Calculated properties

- amorphous InGaZnO4 with a low mass density of 5.53 g cm⁻³, O atom (bonded to 2 In and 1 Zn; 3.15 Å from the defect) at an O vacancy (charge +2; the missing O was bonded to 3 In and 1 Ga; nearest metals In at 1.7 Å, Ga at 2.5 Å, In at 2.5 Å, In at 2.6 Å and Zn at 3.0 Å): LAK on r2SCAN geometries (remark: such values missed their lab check; a learned potential made the glass; includes a lasting rearrangement of the glass) quadrupole coupling C_Q of ¹⁷O 3.36 MHz
- gaseous RhCp(CO)(N2), name: carbonyl(cyclopentadienyl)(dinitrogen)rhodium: binary-encounter-Bethe (BEB) theory on Hartree-Fock orbitals with an ωB97M-V threshold (remark: not checked against measurements; Hartree-Fock's electronic state may differ from DFT's) electron-impact ionization rate coefficient (Maxwellian electrons, kT = 2 eV) 9.7e-16 m³/s, electron-impact ionization rate coefficient (Maxwellian electrons, kT = 3 eV) 5.6e-15 m³/s, electron-impact ionization rate coefficient (Maxwellian electrons, kT = 5 eV) 2.9e-14 m³/s, electron-impact ionization rate coefficient (Maxwellian electrons, kT = 10 eV) 1.4e-13 m³/s
- non-crystalline Al2O3 with 7.2 surface OH groups per square nanometer, reaction [C5HF6O2]* + Mo(CO)6 → [C5HF6O2]Mo(CO)5* + CO at a full inhibitor layer of hexafluoroacetylacetone (enol) (bound by Hhfac + OH* → C5HO2F6* + H2O; 2.7 per nm²), less one molecule per cell,, 1.11 nm² supercell, gas pressure 10 Pa: transition-state theory on r2SCAN+rVV10 (remark: not checked against measurements; one patch of a glass that a learned potential made; the slab has a lower form; with estimated vibrations) log10 of the net rate per site in s⁻¹, ignoring competing reactions (150 °C) -15.1, log10 of the net rate per site in s⁻¹, ignoring competing reactions (250 °C) -12.2, log10 of the net rate per site in s⁻¹, ignoring competing reactions (350 °C) -10.3
- gas-phase reaction TiCp2(NMe2)2 → TiCp2(NMe2) + NMe2: a collision-limit estimate on ωB97M(2)//PBE0-D3(BJ) (remark: not checked against measurements) log10 of an upper bound on the high-pressure rate constant in s⁻¹ (200 °C) -1.7, log10 of an upper bound on the high-pressure rate constant in s⁻¹ (300 °C) 2.1, log10 of an upper bound on the high-pressure rate constant in s⁻¹ (400 °C) 4.7
- interstitial H in a non-crystalline In-Ga-Zn mixed oxide (In:Ga:Zn = 2:2:1 by moles of metal), 168-atom supercell, sample 2: HSE06 + transition-state theory with r2SCAN prefactors (remark: a learned potential made the glass; the activation energy is too high, to judge by measurements) activation energy of the defect's diffusivity (charge +1, 100 to 400 °C) 1.43 eV, log10 of the diffusivity's Arrhenius prefactor in cm²/s (charge +1, 100 to 400 °C) -1.0
- 4H-SiC(000-1) covered with H, reaction CH3(g) + H* → CH4(g) (abstraction by a radical) at a surface C atom, 0.98 nm² surface cell: r2SCAN+rVV10 zero-point correction to the activation barrier (from the adsorbed state) -0.06 eV, zero-point correction to the transition-state energy (relative to the separated reactants) -0.03 eV, zero-point correction to the adsorption energy before reaction 0.03 eV, zero-point correction to the reaction energy (from the separated reactants to the separated products) 0.11 eV
- La substituting for Hf paired with an O vacancy at the 180° domain wall on (100) in polar orthorhombic (Pca2₁) HfO2, with the tetragonal pattern reversed and the polar layers in register, charge +1, defect at (0, 0, 0) and (-0.25, -0.25, -0.25) of the non-polar parent's cell, 3-fold O site, one defect per 51 Å² of wall: HSE06 on r2SCAN+rVV10 geometries (remark: not checked against measurements; the defect changes its form as the wall passes; uncorrected for its images' field, which can attract the wall) size of its energy difference between the two domains 1.500 eV
- clean (110) surface of tungsten, Cl atom (in ClSi; bonded to Si) of reacted Si2Cl6 (split into ClSi (on W), Cl2Si (on W) and 3 × Cl (on W)), θ = 0.88 nm⁻²: PBEsol ΔSCF on r2SCAN+rVV10 geometries (remark: its lab check passed, but had no case like this; other products may be lower) core-level Cl 2p3/2 binding energy (from the Fermi level, calibrated to one measured line) 199.04 eV
- substitutional La on the Ta site in amorphous Ta36Si14N50, averaged over sites: PBEsol on r2SCAN geometries (remark: not checked against measurements; a learned potential made the glass; only 1 site gave a value) substitution energy (against bulk La and bulk Ta) -0.93 eV
- gaseous HfCp2(OH)2, name: bis(cyclopentadienyl)dihydroxohafnium: B2GP-PLYP-D3(BJ)//ωB97X-D3(BJ) (remark: not checked against measurements; more diffuse functions might bind the anion more; the ion is at best metastable) adiabatic electron affinity -0.51 eV, anion vertical detachment energy 0.17 eV
- reaction Ru(EtCp)2* → Ru(cyclo[C(CHCH3)CHCHCHCH])(EtCp)* + H* on Ru(10-11): rev-vdW-DF2 (remark: this method puts whole depositions too far uphill) reaction energy (each species adsorbed separately) -2.95 eV
- clean (001)-oriented monoclinic HfO2 surface, Cl atom (bonded to Mo, and to Hf of the surface) of intact adsorbed MoO2Cl2, θ = 0.95 nm⁻²: r2SCAN ΔSCF on r2SCAN+rVV10 geometries (remark: its lab check passed, but had no case like this; the surface is metastable, as it has a lower form; partly dissociated, with a bond stretched by over 18%; at best metastable, as a reacted form is lower; a bond of the surface opens) core-level Cl 2p3/2 binding energy (from the vacuum level of the adsorbate-free surface, calibrated to one measured line) 203.81 eV
- GaN(0001) covered by 3/4 ML NH2 + 1/4 ML NH3 at Ga atop sites, band of the Ga-N stretch of NH2 bonded to Ga (mixed with the torsion of NH2 bonded to Ga; motion of the slab's own bonds; 10 modes per cell), cell area 1.0 nm²: DFT (PBEsol) (remark: the slab has an unscreened polarization field) mean length of the stretching bonds 1.923 Å
- clean RuAl(110), surface Ru atom (bonded to H, 6 Al and 4 Ru, and to Si of the adsorbate; 0.1 Å above the adsorbate-free surface's top heavy atom; one of 2 alike) beside reacted SiH3(NMe2) (split into C2H7NSi (on Al and Ru) and 2 × H (on Ru)), θ = 1.00 nm⁻²: r2SCAN+rVV10 (remark: other products may be lower) bond length Ru-H 1.76 Å, shortest bond length Ru-Al 2.56 Å, longest bond length Ru-Al 2.66 Å, shortest bond length Ru-Ru 2.94 Å, longest bond length Ru-Ru 3.04 Å, bond length Ru-Si (to the adsorbate) 2.35 Å
- gas-phase dissociation ZnH(vinyl) → ZnH + C2H3: PBE0-D3(BJ)//ωB97X-D3(BJ) (remark: not checked against measurements) bond dissociation energy at 0 K 3.31 eV
- Si40C44H60 model of a-SiC:H at 42 at% H, reaction Si-C + H2 → Si-H + H-C of one molecule with one Si-C bond, at one 1.97 Å bond picked for a low transition state, with the attacked Si bonded to 3 C and 1 Si, and the leaving C to 2 H and 2 Si at angles of 103°, 110° and 130° to the bond: transition-state theory on r2SCAN+rVV10 (remark: not checked against measurements; the glass is a bond-switching model; other bonds change too; no tunnelling or back reaction) log10 of the prefactor in s⁻¹ (including the zero-point term, 25 °C) 13.1, log10 of the rate constant in s⁻¹ (once the molecule is beside the bond, 400 °C) 4.1, log10 of the rate per bond in s⁻¹ (in equilibrium with the gas at 1 bar, 400 °C) -8.1, log10 of the prefactor in s⁻¹ (including the zero-point term, 400 °C) 12.8, log10 of the rate constant in s⁻¹ (once the molecule is beside the bond, 900 °C) 7.6, log10 of the rate per bond in s⁻¹ (in equilibrium with the gas at 1 bar, 900 °C) -1.9
- S vacancy with added 2 F near the interface of amorphous SiO2 on monolayer MoS2, z = 1.5 Å into the MoS2 monolayer, with z = 0 at interface 1: r2SCAN+rVV10 (remark: one site in one model; includes a wider rearrangement of the stack; a broken-symmetry spin state; the defect moves or rebonds away from this site; not checked against measurements) binding energy (positive if bound) relative to 2 free F atoms (charge -1 before and after) 8.10 eV, binding energy (positive if bound) relative to 2 free F atoms (Fermi level at the CBM of monolayer MoS2) 8.10 eV
- wurtzite GaN containing 33.3 at.% yttrium relative to total cations, (0001)-oriented film at 0% epitaxial strain, biaxial, one Ga32Y16N48 special quasirandom structure, uniform switching through the hexagonal layered (h-BN-type) phase: DFT-LDA (remark: not checked against measurements) switching barrier 321.8 meV per formula unit, energy of the reversed state relative to the start, with the dopants left in place 0.1 meV per formula unit
- P substituting for Al at the metastable form of the coincidence interface of RuAl(110) with O-terminated α-quartz SiO2(0001), areal solute density 1/1.26 nm⁻², commensurate 10:6 surface cells, θ = 0°, ε(SiO2) = 1.1%, -1%: DFT (PBEsol) (remark: the same calculation in r2SCAN missed its lab check; an idealized interface, with no sites tried inside the SiO2; the partner has distorted; the clean interface may be only metastable; the interface was relaxed in a higher electronic state; the conductor would break within itself first; the fracture surfaces are metastable; the bare oxygen-rich face may have a lower form) Rice-Wang change in the work of separation per solute atom (negative if embrittling) (solute on the RuAl fracture surface) -0.06 eV
- gas-phase reaction e + TaO2Cl → TaOCl + O⁺ + 2e: CCSD(T)//ωB97X-D3(BJ) (remark: not checked against measurements; a ground state's spin is unsure; lacks the spin-orbit correction) thermochemical threshold energy at 0 K 20.50 eV
- Y-doped tetragonal (P42/nmc) ZrO2 with Y on 6.25% of cation sites and compensating vacancies on 1.56% of O sites, in-plane cell vectors of the polar phase's (001) plane scaled by -3% biaxial strain, own orientation of lowest energy, one special quasi-random Zr30Y2O63 cell: HSE06 on r2SCAN+rVV10 geometries (remark: not checked against measurements) computed band gap (counting any defect levels) 5.43 eV
- gaseous SiO(OH), name: hydroxooxosilicon: ωB97M-V without VV10//ωB97X-D3(BJ) dipole moment 2.81 D
- aqueous reaction H3PO4 + Si(OH)3(OSi(OH)2(OSi(OH)3)) → Si(OH)2(OSi(OH)3)(OP(O)(OH)2) + Si(OH)4, 1 mol dm⁻³ in pure water, undissociated forms, no explicit solvent: LC-ωPBE-D3(BJ)/SMD//B3LYP-D4 (remark: checked against only a few measurements) Gibbs energy of reaction at 25 °C -1.1 kJ/mol
- amorphous indium zinc oxide with an atomic In:Zn ratio of 1:3, Zn atom (bonded to 5 O; 3.78 Å from the defect) at interstitial H (charge -1; as a hydroxyl; nearest metals Zn at 2.2 Å, Zn at 2.3 Å, Zn at 2.4 Å, Zn at 2.6 Å and In at 2.8 Å): LAK on r2SCAN geometries (remark: such values missed their lab check; a learned potential made the glass; it may ionize in a larger cell; metals trap two of the electrons, and in HSE06 such forms are almost never as stable as charge +1) quadrupole coupling C_Q of ⁶⁷Zn 25.6 MHz